Simulation summary

isolated Sn⁰–W⁰ atom pair, lowest electronic state found, relative to the separate atoms | scalar-relativistic ωB97M-V (remark: not checked against measurements; lacks spin-orbit coupling, which matters here) | interatomic potential at 1.1 Å: 182.9 eV | interatomic potential at 1.2 Å: 120.3 eV | interatomic potential at 1.3 Å: 79.59 eV | interatomic potential at 1.4 Å: 52.58 eV | interatomic potential at 1.5 Å: 34.41 eV | interatomic potential at 1.6 Å: 22.35 eV
isolated Sc⁰–Ru⁰ atom pair, lowest electronic state found, relative to the separate atoms | scalar-relativistic PBE0 (remark: not checked against measurements) | interatomic potential at 1.2 Å: 33.52 eV | interatomic potential at 1.3 Å: 17.60 eV | interatomic potential at 1.4 Å: 7.872 eV | interatomic potential at 1.5 Å: 2.164 eV | interatomic potential at 1.6 Å: -0.963 eV | interatomic potential at 1.8 Å: -3.022 eV
isolated Se⁰–Pt⁰ atom pair, lowest electronic state found, relative to the separate atoms | scalar-relativistic ωB97M-V (remark: not checked against measurements) | interatomic potential at 0.35 Å: 9075.1 eV | interatomic potential at 0.4 Å: 6233.0 eV | interatomic potential at 0.45 Å: 4399.5 eV | interatomic potential at 0.5 Å: 3138.4 eV | interatomic potential at 0.6 Å: 1644.4 eV | interatomic potential at 0.7 Å: 927.2 eV
isolated N⁰–Re⁰ atom pair, lowest electronic state found, relative to the separate atoms | scalar-relativistic MP2 (remark: not checked against measurements) | interatomic potential at 0.2 Å: 8251.4 eV | interatomic potential at 0.25 Å: 5048.7 eV | interatomic potential at 0.3 Å: 3286.9 eV | interatomic potential at 0.35 Å: 2201.8 eV | interatomic potential at 0.4 Å: 1515.1 eV | interatomic potential at 0.45 Å: 1073.5 eV